{"compound": "O vacancy near the amorphous Y2O3/amorphous SiO2 interface", "system": "2.7 Å from interface 1 in a-Y2O3, coordinated by 4 Y", "method": "HSE06", "remark": "one site in one model; a metastable level; a nearby site is lower; a lower state of another sort isn't counted; this method missed its lab check", "transition level above valence band of amorphous Y2O3 (+1/0) [eV]": 3.57, "transition level below conduction band of amorphous Y2O3 (+1/0) [eV]": 1.58, "transition level above valence band of amorphous SiO2 (+1/0) [eV]": 5.09, "transition level below conduction band of amorphous SiO2 (+1/0) [eV]": 2.38}